formula & symmetry & theory & remark & incompressibility [GPa] \\
\hline
hexagonal AuSi & P6$_3$/mmc & PBEsol & - & 124 \\
trigonal Tl$_2$LiTiCl$_6$ & P$\bar{3}$m1 & SevenNet-0 (machine-learned potential) & - & 11 \\
rhombohedral V$_6$NO & R$\bar{3}$ & PET-OMat-S (machine-learned potential) & doubtful: the cell is unstable against strain in DFT & 70 \\
cubic Nb$_7$Ni & Im$\bar{3}$m & HSE06 & - & 187 \\
hexagonal dihafnium selenide & P6$_3$/mmc & PBEsol & - & 127 \\
tetragonal Nb$_8$Mn & I4/mmm & PET-OMat-S (machine-learned potential) & - & 177 \\
orthorhombic FeCo$_3$Ni$_2$ & Cmmm & SevenNet-0 (machine-learned potential) & - & 143 \\
rhombohedral Ga$_4$BAs$_4$Sb & R3m & MACE-MPA-0 (machine-learned potential) & - & 66 \\
orthorhombic RuBi$_2$ & Pnnm & HSE06 & - & 111 \\
monoclinic TaW$_2$Ti$_4$V$_2$ & C2/m & PBEsol & - & 172 \\
hexagonal Ba$_5$Zn$_6$ & P$\bar{6}$m2 & r2SCAN & - & 23 \\
tetragonal Ag$_5$Mn$_2$Sb & I4mm & SevenNet-0 (machine-learned potential) & doubtful: it relaxed to a cell whose proportions differ from the given one's by over 8% & 74 \\